First-principles data

## TaNiSi (No. 216)
WC results
electronic density of states near the Fermi level (within about 0.2 eV): 0.724 states/eV per atom
mean magnitude of the group velocity on the Fermi surface: 3.844 10⁵ m/s

## TaVCN (No. 25), pressurized to 4 GPa
revPBE results
electronic density of states near the Fermi level (within about 0.2 eV): 0.725 states/eV per atom
mean magnitude of the group velocity on the Fermi surface: 2.604 10⁵ m/s

## SbB₃N₄ (No. 187)
DFT-LDA results
electronic density of states near the Fermi level (within about 0.2 eV): 0.298 states/eV per atom

## NiWMo₂ (No. 35), -1.6% strain applied along the [100] axis
DFT (PBEsol) results
electronic density of states near the Fermi level (within about 0.2 eV): 0.762 states/eV per atom
mean magnitude of the group velocity on the Fermi surface: 4.724 10⁵ m/s
strain energy per atom: 2.300 meV atom⁻¹
uniaxial stress (tension positive): -3.459 GPa

## δ-WN (P-6m2), +1.6% uniaxial strain along [1-100], other dimensions held
AM05 results
electronic density of states near the Fermi level (within about 0.2 eV): 0.523 states/eV per atom
mean magnitude of the group velocity on the Fermi surface: 6.933 10⁵ m/s

## HgNSe₃ (No. 12)
PBE+D3(BJ) results
electronic density of states near the Fermi level (within about 0.2 eV): 0.384 states/eV per atom

## ZrNbCN (R3m)
DFT (PBEsol) results
electronic density of states near the Fermi level (within about 0.2 eV): 0.326 states/eV per atom
mean magnitude of the group velocity on the Fermi surface: 6.778 10⁵ m/s
isotropically averaged Drude plasma energy: 6.317 eV
ω_p (basal plane): 6.795 eV
c-axis Drude plasma frequency: 5.230 eV
directionally averaged resistivity–mean free path product: 9.285 10⁻¹⁶ Ω m²

## SrCo₂P₂ (No. 139), +0.8% strain applied along the [001] axis
DFT-LDA results
electronic density of states near the Fermi level (within about 0.2 eV): 0.917 states/eV per atom
largest on-site spin moment: 0.000 Bohr magnetons